Computed values

We ran r2SCAN + SOC + a Boltzmann size-effect model on Ca2Pt2Cd intermetallic in Immm (averaged over orientations, single crystal with fully diffuse surfaces) (remark: not checked against measurements; its bulk resistivity comes from a calculation that missed its lab check) and found that its square-wire resistivity at 295 K (5 nm wide) is 47.5 μΩ cm, its square-wire resistivity at 295 K (10 nm wide) is 29.9 μΩ cm, its square-wire resistivity at 295 K (20 nm wide) is 21.0 μΩ cm and its square-wire resistivity at 295 K (50 nm wide) is 15.7 μΩ cm.
We ran PBEsol + a Boltzmann size-effect model on ScPtGa intermetallic in Pnma (averaged over orientations, single crystal with fully diffuse surfaces) (remark: not checked against measurements; its bulk resistivity comes from a calculation that missed its lab check) and found that its square-wire resistivity at 295 K (5 nm wide) is 63.2 μΩ cm, its square-wire resistivity at 295 K (10 nm wide) is 46.8 μΩ cm, its square-wire resistivity at 295 K (20 nm wide) is 38.7 μΩ cm and its square-wire resistivity at 295 K (50 nm wide) is 34.1 μΩ cm.
We ran r2SCAN + a Boltzmann size-effect model on niobium boride (Nb5B6) in Cmmm ((010) top surface, current in that plane and perpendicular to [100], single crystal with fully diffuse surfaces, with the a axis shorter than b) (remark: not checked against measurements; its bulk resistivity comes from a calculation that missed its lab check) and found that its square-wire resistivity at 295 K (5 nm wide) is 43.4 μΩ cm, its square-wire resistivity at 295 K (10 nm wide) is 28.5 μΩ cm and its square-wire resistivity at 295 K (20 nm wide) is 20.8 μΩ cm.
We ran r2SCAN + a Boltzmann size-effect model on CaAg2 intermetallic in Imma ((111) top surface, current in that plane and perpendicular to [1-10], single crystal with fully diffuse surfaces) (remark: not checked against measurements; its bulk resistivity comes from a calculation that missed its lab check) and found that its square-wire resistivity at 295 K (5 nm wide) is 38.9 μΩ cm, its square-wire resistivity at 295 K (10 nm wide) is 23.3 μΩ cm and its square-wire resistivity at 295 K (20 nm wide) is 15.3 μΩ cm.
We ran r2SCAN + a Boltzmann size-effect model on MoPt2-type WPt2 ((100) top surface, current in that plane and perpendicular to [010], single crystal with fully diffuse surfaces) (remark: not checked against measurements; its bulk resistivity comes from a calculation that missed its lab check) and found that its square-wire resistivity at 295 K (5 nm wide) is 86.3 μΩ cm, its square-wire resistivity at 295 K (10 nm wide) is 62.0 μΩ cm and its square-wire resistivity at 295 K (20 nm wide) is 49.6 μΩ cm.
We ran r2SCAN + SOC + a Boltzmann size-effect model on Lu2Ni2Al intermetallic in Immm (averaged over orientations, single crystal with fully diffuse surfaces) (remark: not checked against measurements; its bulk resistivity comes from a calculation that missed its lab check) and found that its square-wire resistivity at 295 K (5 nm wide) is 63.9 μΩ cm, its square-wire resistivity at 295 K (10 nm wide) is 44.9 μΩ cm, its square-wire resistivity at 295 K (20 nm wide) is 35.4 μΩ cm and its square-wire resistivity at 295 K (50 nm wide) is 30.0 μΩ cm.